Calculated properties

Ru(0001) with adsorbed CF and no other surface species or termination layer, intact molecule, surface coverage 0.99 nm^-2 / r²SCAN+rVV10 / shortest bond from adsorbate C to surface Ru: 2.01 Å / largest-magnitude change in C-F bond length on adsorption (signed): 0.059 Å
SiClOC(CH3)(CHC(CH3)(O)) adsorbed on Ru/Si-terminated CsCl-type RuSi(110) / rev-vdW-DF2 / shortest C–Ru bond length between adsorbate and surface: 2.25 Å / shortest O–Si bond length between adsorbate and surface: 1.70 Å / shortest Si–Ru bond length between adsorbate and surface: 2.38 Å / shortest adsorbate-surface Si-Si bond length: 2.74 Å / largest C-C bond length inside the adsorbate: 1.52 Å / longest C-O bond length in the adsorbate: 1.44 Å